Calculated properties

[GGA-PBEsol] Al7Ni (P-1, no. 2): lattice constant a = 2.822 Å, lattice constant b = 4.767 Å, lattice constant c = 9.067 Å
[GGA-PBE] Si4GeC3 (P-43m), In substituting for Si, 1 in 16: lattice constant a = 4.734 Å, mean distance from the doped site to its 4 nearest neighbours = 2.311 Å, change in volume per atom = 2.204 %